DFT results

crystal  space group  system  functional  remark  result  experiment
Pd4AuIn  C2/m  -0.8% biaxial strain in the (001) plane  GGA-PBEsol  -  volume 15.6 Å3/atom  -
C17Fe5PtO16  P-1, #2  -  HSE06+D3  -  volume 14.9 Å3/atom  -
YMnFeGe2  I-4m2, #119  -  HISS  -  calculated E_gap 0.00 eV  -
InAl4P2As3  I-4m2  -  SevenNet-0 (machine-learned potential)  without LO-TO splitting  highest optical phonon frequency at Γ 395 cm^-1  -
Yb2PdPtSb2  P-4m2, #115  -  HSE06  -  DOS near EF (about ±0.2 eV) 0.577 states/eV per atom  -
Ta5Mn2  C2/m, #12  -  GGA-PBEsol  -  volume 15.6 Å3/atom  -
CaMgPH  P6_3mc, #186  -  MS-B86bl  -  volume 19.3 Å3/atom  -
Sr2CdZnO2Se2  P3m1  -  BLYP  -  volume 23.2 Å3/atom  -
Ga5AlAs4Sb2  P3m1, #156  -  PET-OMat-S (machine-learned potential)  -  modulus of rigidity (Hill average) 32.50 GPa; Young's modulus (Voigt–Reuss–Hill average) 81.13 GPa; C11 101.1 GPa; C12 36.57 GPa; C13 22.72 GPa; C33 117.2 GPa  -
C18H10Cl2  P-1, #2  at a pressure of 6 GPa  HSE06+D3(BJ)  doubtful: the cell isn't fully relaxed  calculated E_gap 1.26 eV  -
stannite-type Cu2ZnSiTe4  -  -3% isotropic strain within the (110) plane  HSE06  -  calculated E_gap 0.71 eV  unstrained Cu2ZnSiTe4 (stannite, I-42m): band gap = 1.47 eV (300 K, direct)
Fe3Al  Fm-3m, #225  -2.4% [111] uniaxial strain  LDA  doubtful  magnetocrystalline anisotropy K per atom (K > 0 for an easy axis) 0.014 meV per atom; magnetocrystalline anisotropy energy density (positive for an easy axis) 0.218 MJ/m³; mL (most magnetic element) 0.016 μ_B; strain energy 8.593 meV per atom; applied uniaxial stress (σ > 0 for tension) -11.34 GPa  unstrained Fe3Al (D03, Fm-3m): magnetic anisotropy constant = -0.019 MJ/m³ (80 K, ordered)
In3VO7  R3m, #160  -  HSE06  -  average electron effective mass 0.68 m_0  -
C6H5BrN2  P-1, #2  -  rVV10  -  ΔHf -0.10 eV atom⁻¹  -
rutile CuF2  P4_2/mnm, #136  -  PBEsol+SOC  not the ground state  magnetization M 0.00 μ_B/atom  -
Pd4Cu5  Immm, #71  -  GGA-PBEsol  -  lowest zone-centre optic mode frequency (negative when imaginary) 23.69 cm^-1  -